At the rev-vdW-DF2 level, CC(CF3)O adsorbed on Rh(100) shows a net Bader charge of the adsorbate of -0.78 e, a Δφ on adsorption at 1.16 nm² per adsorbate of 0.39 eV and a highest harmonic wavenumber of the adsorbate of 1272 cm^-1.
According to optB88-vdW//rev-vdW-DF2, the CH3NC(CH3)NCH2* → CH3NC(CH3)N* + CH2* step on the ScSi(010) slab with Sc and Si in its terminating layer (bulk axis order c < a < b) (remark: not checked against measurements) has a surface reaction energy ΔE, each adsorbate in its own cell of -0.08 eV.
According to hybrid DFT (HSE06), a substitutional As dopant complexed with a substitutional N dopant in cubic diamond (carbon) (charge +1, spin 1/2, about Cs symmetry, nucleus: N with 2 C at 1.44 Å and 1 As at 1.71 Å, part of the defect, 2.05 Å from the atom with the most spin) has a ¹⁴N isotropic hyperfine coupling constant of 99.3 MHz, a dipolar hyperfine coupling T of ¹⁴N (A∥ = A_iso + 2T) of 9.25 MHz, a ¹⁴N nuclear quadrupole coupling constant of -5.06 MHz, a quadrupolar asymmetry parameter η_Q of 0.15, a Voronoi spin population of the atom of 0.166 electrons and a s contribution to the site's PAW-sphere spin magnetisation of 0.031 electrons.
According to r2SCAN on r2SCAN+rVV10 geometries, a C atom (in CH3; bonded to 3 H, and to 3 W of the surface) of the adsorbed product of the step GaMe3 → GaMe2* + Me* on clean (110) surface of tungsten (θ = 0.88 nm⁻²) (remark: the product may have lower forms) has a ground-state QTAIM charge of C of -0.66 e, a Bader atomic charge q(C) in the core-hole final state, hole charge counted of -1.30 e and a screening electrons gained by the adsorbate with the core hole (Bader count, which overstates charge transfer) of 0.65.
At the PBEsol ΔSCF on HSE06 geometries level, a Si atom (bonded to 2 Si at 2.34 to 2.36 Å and 1 Ge at 2.49 Å; 2.1 Å from the defect's centre; 7.8 Å into the Si0.75Ge0.25 from the interface) at a Si vacancy (charge -1; spin moment 1 μB; 8.9 Å into the Si0.75Ge0.25 from the interface) in a stack of SiO2 on the (001) surface of Si0.75Ge0.25 constrained in plane to the silicon lattice (remark: atoms' shifts narrowly missed their lab check; one small model of the interface; the alloy is an ordered stand-in; the frozen core made Si's shifts 12% too large in test molecules) shows a Si 2p core-level shift in the initial-state approximation, with respect to the same atom in the absence of the defect of -0.25 eV and a screening part of the defect-induced Si 2p core-level shift (same atom, with vs. without the defect) of -0.28 eV.
At the DFT-LDA level, magnesium- and antimony-doped TiO2 anatase (1 Mg and 2 Sb in place of titanium in 16 formula units) (most stable configuration found, fully relaxed cell, C2 symmetry, ideal anatase axes with a ≤ b) (remark: not checked against measurements; includes local shifts around the defects) shows an average polar displacement of Ti along a of 0.010 Å, an average Ti polar off-centering along b of 0.010 Å, a site-averaged Ti polar displacement δ_c of 0.000 Å and an ionic polarisation using formal charges of 1.6 μC cm⁻².
At the r2SCAN+rVV10 level, P at the coherent interface of Cu(111) with two sheets of h-BN (one solute atom per 0.66 nm², matched at 1:1 surface cells, rotated by 0°, BN strained by 0.7% and 0.7%) (remark: not checked against measurements; an idealized interface, with no sites tried inside the BN) shows a ΔE_seg for the most stable segregation site, bulk Cu substitutional reference (negative = attractive) of -1.03 eV.
At the PBEsol on HSE06 geometries level, substitutional Mg on the Si site complexed with substitutional vanadium on the Si site in 4H-silicon carbide (4H polytype, charge 0, spin 1/2, on the hexagonal site of Si and the quasi-cubic site of Si, about C1 symmetry, nucleus: V with 4 C at 1.82 to 1.94 Å, part of the defect, 4.98 Å from the atom with the most spin) shows a Voronoi spin population of the atom of 0.003 electrons.
According to DD-r2SCAN, substitutional Li on the Ga site complexed with substitutional P on the N site in GaN (gallium nitride) (lowest formation energy configuration for each q) (remark: not checked against measurements) has a (2-/1-) double acceptor level above the valence band of 2.22 eV, a pressure dependence of the (-1/-2) level above E_V, d(E_T − E_V)/dP of 12 meV/GPa and a linear pressure coefficient of E_CBM − ε(-1/-2) of 25 meV/GPa.
According to RPBE, the Zn monomer at an A step (square microfacet) on Ni(111) (remark: the same calculation in r2SCAN+rVV10 missed its lab check on barriers) has an upper-terrace surface diffusion activation energy, hop mechanism of 0.055 eV, an E_a for hopping along the step foot of 0.251 eV, an activation energy for hopping down over the step edge, starting at the upper edge of 0.214 eV, a saddle-point energy for hopping down the step relative to the terrace-diffusion saddle point of 0.174 eV, a push-out barrier for step descent, from the upper edge of 0.590 eV and an Ehrlich–Schwoebel barrier for exchange (step-descent saddle energy minus terrace saddle energy) of 0.550 eV.
At the ωB97M-V//ωB97X-D3(BJ) (ωB97X-V for some structures) level, the formation of Co(PF3)4 and HCl from CoH(PF3)4 and a free Cl atom via gas-phase abstraction shows an Eckart transmission coefficient for the highest-energy transition state at 100 °C of 1, an Eckart transmission coefficient for the highest-energy transition state at 200 °C of 1, an Eckart transmission coefficient for the highest-energy transition state at 300 °C of 1 and an Eckart transmission coefficient for the highest-energy transition state at 400 °C of 1.
According to DFT (r2SCAN), substitutional Sn on the Hf site complexed with interstitial Li in monoclinic hafnium oxide [P21/c, No. 14] (in the q = -1 charge state) has a mean Bader charge per atom for 2 Hf atoms lying 3.0 Å from the defect center of 2.63 e, a QTAIM charge of a single O atom 3.0 Å away from the defect centre of -1.30 e, a QTAIM charge of a single O atom 3.1 Å away from the defect centre of -1.34 e, a QTAIM charge of a single O atom 3.3 Å away from the defect centre of -1.30 e, a QTAIM charge of a single O atom 3.4 Å away from the defect centre of -1.30 e and a QTAIM charge of a single Hf atom 4.1 Å away from the defect centre of 2.63 e.
According to harmonic transition-state theory on rev-vdW-DF2, surface AlH(CH3)2 splitting into AlH(CH3) and CH3, all adsorbed, on Al/Rh-terminated RhAl(110) precovered with 3.0 PF3 per nm² (1.01 nm² of surface per periodic cell) (remark: this method missed its lab check on clean surfaces' barriers; a bond is so stretched that an adsorbate may be little more than its pieces; the layer rearranges into a higher form than its reference, and a lower one may exist) has a common logarithm of the rate constant of the back reaction in s⁻¹ per site, at 300 °C and unit coverages of 5.9.
At the DFT (r2SCAN) level, the (210) surface of MgO [Fm-3m] (15.9 Å slab, with a stepped cut in a cell of 4.20 × 9.38 Å) (remark: on a k-mesh that may miss the band edges) shows a calculated energy gap of the slab with surface states taken into account of 4.12 eV.
At the ωB97M-V/SMD//B3LYP-D4 level, aqueous cleavage of the Ge-O bond in Ge(GeH3)3-OGeH3 (cluster model of germanium's native oxide) by HF (3 additional explicit H₂O, etchant at 1 mol L⁻¹, associative reaction path) (remark: this method missed its lab check; no saddle was found, so a constrained structure stands in for it) shows a free energy of the Ge–F bond-forming transition state TS1 relative to the isolated reactants at 25 °C of 66.9 kJ/mol and a ΔG‡(TS2) with respect to the separated reactants for Ge–O bond scission at 25 °C of 17.4 kJ/mol.
At the HISS level, Ca on Ga's site with added H near the interface of Al2O3 on GaN(0001) (3.3 Å from the Al2O3/Ga-face GaN(0001) interface (interface 1), on the GaN side) (remark: one site in one model; shallow levels aren't counted; its depth differs with its charge) shows an energetically favoured charge state with E_F at the top of the GaN valence band of 2 e and a stable charge state at the CBM of GaN of 0.00 e.
According to harmonic transition-state theory on rev-vdW-DF2, the reaction SiH3Cl* → SiH3* + Cl* on Si-terminated tetragonal MoSi2(112) precovered with 3.6 (Cp) per nm² (1.65 nm² of surface per periodic cell) (remark: this method missed its lab check on clean surfaces' barriers; the barrier may be too high, as the path starts above the reactants' lowest state; the layer rearranges into a higher form than its reference, and a lower one may exist; the search may have missed a lower arrangement of the layer) has a log10 k_fwd (s⁻¹) at 200 °C of -1.3, a log10 k_fwd (s⁻¹) at 300 °C of 0.9, a log10 k_fwd (s⁻¹) at 400 °C of 2.5 and a log10 of the reactive uptake coefficient at 300 °C, excluding site blocking by the layer of -12.5.
At the ωB97M-V//r2SCAN+rVV10 level, the reaction Cu* + NMe3(g) → Cu(NMe3)* at a top Cu atom (originally bonded to 3 Cl) on (110) CuCl surface (simulation cell with a 1.60 nm² cross-section parallel to the surface) (remark: not checked against measurements; the whole slab distorted, so it may not be the real surface) shows a ligand uptake energy (negative = exothermic) of -0.92 eV.
At the HSE06 ΔSCF on r2SCAN+rVV10 geometries level, a Si atom (in Cl4Si2; bonded to Cl and Si, and to 2 O of the surface) of the adsorbed product of the step O-H* + O-Si(SiCl3)Cl2* → (O)2Si(SiCl3)Cl* + HCl (earlier: Si2Cl6 binds at O-H and loses Cl as HCl; SiCl3 = trichlorosilyl) on Si(100)-(2×1), with one OH and one H on each dimer, and every OH on the same side of the row (coverage 0.85 per nm²) (remark: its lab check passed, but had no case like this; the surface is metastable, as it has a lower form; the product may have lower forms) shows a Si 2p3/2 binding energy (referenced to the vacuum level of the adsorbate-free surface, calibrated to one measured line) of 106.91 eV and a silicon 2p3/2 core-electron binding energy shift (ΔCEBE) from the same level in the substrate of 3.23 eV.
At the DFT (r2SCAN) level, an O atom (bonded to 2 In and 1 Ga; 1.60 Å from the defect) at interstitial H (charge -1; as a hydroxyl; nearest metals Ga at 2.3 Å, Ga at 2.5 Å, In at 2.5 Å, In at 3.2 Å and In at 3.2 Å) in amorphous In-Ga oxide (In:Ga = 1:1) (remark: not checked against measurements; a learned potential made the glass; metals trap two of the electrons, and in HSE06 such forms are almost never as stable as charge +1; includes a lasting rearrangement of the glass; without the cell's charged background, about 0.2 eV higher per unit of positive charge; with the core hole its sign may differ) shows an O 1s binding energy shift without final-state effects, relative to the O average in the defect-free film of -0.59 eV and an initial-state ΔBE(O 1s) vs. the same atom without the defect of -0.19 eV.
According to G0W0@ωB97X-D3(BJ)//ωB97X-D3(BJ), gaseous MoCl(NMe2) (name: chloro(dimethylamido)molybdenum) (remark: not checked against measurements) has an E_B of occupied level 1 (numbered from the HOMO, degenerate levels grouped) of 7.7 eV, an E_B of occupied level 2 (numbered from the HOMO, degenerate levels grouped) of 8.1 eV, an E_B of occupied level 3 (numbered from the HOMO, degenerate levels grouped) of 8.6 eV, an E_B of occupied level 4 (numbered from the HOMO, degenerate levels grouped) of 8.9 eV, an E_B of occupied level 5 (numbered from the HOMO, degenerate levels grouped) of 9.4 eV and an E_B of occupied level 6 (numbered from the HOMO, degenerate levels grouped) of 9.7 eV.
At the RPBE ΔSCF on r2SCAN+rVV10 geometries level, an N atom (bonded to 2 C and Si) of intact adsorbed SiH3(NiPr2) on distorted, bare (100) slab of cubic TaN (θ = 0.65 nm⁻²) (remark: its lab check passed, but had no case like this; the thin slab distorts; the surface is metastable, as it has a lower form; the slab is probably too thin, so it may be 0.4 eV off; at best metastable, as a reacted form is lower; the hole is probably overscreened in this small cell) shows a binding energy of the N 1s photoemission line (zero at the Fermi level, calibrated using one measured line) of 399.05 eV and a nitrogen 1s core-electron binding energy shift (ΔCEBE) from the same level in the substrate of 0.60 eV.
At the DFT (r2SCAN) level, interstitial N at the coincidence interface of Si-terminated CoSi2(111) with Si-terminated 3C-SiC(111) (one solute atom per 1.10 nm², matched at 9:13 surface cells, rotated by 13.9°, SiC strained by 1.5% and 1.5%) (remark: not checked against measurements; an idealized interface, with no sites tried inside the SiC) shows a segregation energy from its most stable form, which pushes one Co off its site into an interstice, in bulk CoSi2 (negative if bound) (most stable site) of -1.97 eV.
At the RPBE on rescaled rev-vdW-DF2 geometries level, an interstitial oxygen impurity just beneath the (111) face of palladium (O adlayer at 5.0 at./nm² (3 at./cell), most weakly held atom buried at its energetically preferred site 2.15–4.3 Å down, rest of the layer still on the surface) (remark: the same calculation in rev-vdW-DF2 missed its lab check on pure metals) shows an E_rel with respect to O_ads of 1.67 eV.
According to LAK on r2SCAN geometries, an O atom (bonded to 1 Ga and 3 Zn; to 1 Ga and 2 Zn without the defect; 3.78 Å from the defect) at an O vacancy (charge 0; the missing O was bonded to 4 Zn; nearest metals Zn at 1.7 Å, Zn at 1.8 Å, Zn at 2.0 Å, Zn at 3.1 Å and Zn at 3.3 Å) in amorphous Ga-Zn oxide (Ga:Zn = 1:2) (remark: such values missed their lab check; a learned potential made the glass) has a ¹⁷O quadrupolar coupling constant C_Q of 3.11 MHz.
According to HISS, interstitial O near the interface of amorphous Al2O3 on amorphous In3GaZn2O8 (2.8 Å into the amorphous In3GaZn2O8 from interface 1, bonded to 1 In + 1 O + 1 Zn at charge +2, bonded to 1 Al + 2 In + 1 Zn at charge -2) (remark: one site in one model; a metastable level in HSE06; the glass itself may hold the carrier; not converged with the cell's size; its depth differs with its charge; the same calculation in HSE06 missed its lab check) has a 0/-1 trap level above the valence band edge of amorphous In3GaZn2O8 of 2.93 eV.
At the PBEsol on HSE06 geometries level, Zr on Al's site next to Zr on Al's site in alpha-Al2O3 [R-3c] (charge -1, spin 1/2, about Ci symmetry, nucleus: Zr with 6 O at 2.07 to 2.23 Å, part of the defect and with the most spin, mean of 2 alike) (remark: not checked against measurements; the sign means little, as η is near 1) shows a quadrupole interaction constant eQV_zz/h for zirconium-91 of 30.7 MHz.
According to r2SCAN+rVV10 with HSE06 band edges, Li on Sb's site in stibnite Sb2S3 [Pnma] (on the 4c site with 6 S neighbours at a mean 2.84 Å) (remark: a further charge may be stable; a lower state may be missing) has a highest stable charge state of 0.00 e and a q_min (lowest stable charge state) of -2 e.
At the PBE0-D3(BJ)/SMD//B3LYP-D4 level, the aqueous cleavage of the Ge-O bond of GeH(GeH3)2-OH (a cluster model of germanium) by acid hydrolysis with H3O⁺ (3 additional explicit H₂O, etchant at 1 mol L⁻¹, associative reaction path) (remark: this method missed its lab check; rough, as its top isn't a saddle) shows a Gibbs free energy of activation ΔG‡ at 25 °C for the greatest climb from the reactants or any previously reached minimum of 26.2 kJ/mol and a lg(k/s⁻¹) per bond from Eyring theory at 25 °C and c(etchant) = 1 mol/L of 8.2.
According to DFT (r2SCAN), a Ga atom (bonded to 5 O; 3.68 Å from the defect) at an O vacancy holding two H (charge 0; as two H on metals; the missing O was bonded to 3 Ga; nearest metals Ga at 1.8 Å, Ga at 1.9 Å, Ga at 2.0 Å, Ga at 2.8 Å and Ga at 3.2 Å) in amorphous Ga2O3 (remark: such values missed their lab check; a learned potential made the glass) has a ⁷¹Ga quadrupolar coupling constant C_Q of 20.4 MHz and a η_Q of 0.52.
According to DFT (r2SCAN), the polar Pca2₁ phase of HfO2 with 6.25 cat.% Y and compensating vacancies on 1.56% of O sites ((111) layer under equibiaxial strain of -1%, one Hf30Y2O63 special quasi-random cell, domain-wall-free switching through Pbcm with oxygen displaced across the cation layers) (remark: the same calculation in r2SCAN+rVV10 missed its lab check; real films switch at far lower fields) has an E_c,int from the path's maximum slope, forward direction of 18.9 MV/cm and a homogeneous-switching coercive field from the path's steepest slope, backward of 18.6 MV/cm.
At the r2SCAN+rVV10 level, an O atom (bonded to C and Si; accepting an H bond from O; one of 3 alike) of intact adsorbed (3-aminopropyl)triethoxysilane on dried amorphous SiO2, with strained, exposed Si and 1.4 free OH per nm² (coverage 0.69 per nm²) (remark: one small patch, and a learned potential made the glass; the surface is metastable, as it has a lower form) shows an interatomic distance between bonded O and C atoms of 1.45 Å, an interatomic distance between bonded O and Si atoms of 1.65 Å, a d(H···A) of the H-bond accepted from O of 1.80 Å and a vertical offset Δz from the highest non-H atom of the pre-adsorption surface of 0.3 Å.